compound; symmetry; functional; result
Ta5 W1; Cmmm; PET-OMat-S (machine-learned potential); lowest optical phonon frequency at Γ (imaginary shown as negative) 80.80 cm⁻¹
Hg1 Mg5 O6; C2/m; BEEF-vdW; formation enthalpy -2.27 eV atom⁻¹